Simulation summary

[optB88-vdW//r2SCAN+rVV10] a-HfO2 with an OH site density of 6.7 sites/nm², reaction Hf(NMe2)4 → HfC8H24N4(H)* (in which the surface's O-H bond parts, with what it took from the surface in brackets; Hf(NMe2)4 = tetrakis(dimethylamido)hafnium) at a full inhibitor layer of trimethoxy(propyl)silane (bound by Si(nPr)(OMe)3 + H* → SiC5H13O2* + CH4O; 2.5 per nm²), less one molecule per cell,, 1.19 nm² surface unit cell (remark: not checked against measurements; one patch of a glass that a learned potential made): transition-state energy (relative to the separated reactants) = -0.67 eV, activation barrier (from the adsorbed state) = 0.53 eV, shift of the transition-state energy by the inhibitor (inhibited less uninhibited surface, each at its best site) = 1.61 eV, reaction energy (from the separated reactants to the adsorbed products) = -1.16 eV
[transition-state theory on HSE06-D3(BJ)//r2SCAN+rVV10] a-Al2O3 with an OH site density of 7.2 sites/nm², reaction [C4H4N]* + MoCl5 → Cl* + [C4H4N]MoCl4 at a full inhibitor layer of pyrrole (bound by pyrrole + OH* → C4H4N* + H2O; 2.7 per nm²), less one molecule per cell,, A = 1.11 nm², P = 10 Pa (remark: not checked against measurements; from a constrained structure, not a true saddle; in the adsorbed product the ligand only bridges to the surface; one patch of a glass that a learned potential made; the slab has a lower form; with estimated vibrations): log10 of the reverse rate constant in s⁻¹ (400 °C) = 11.3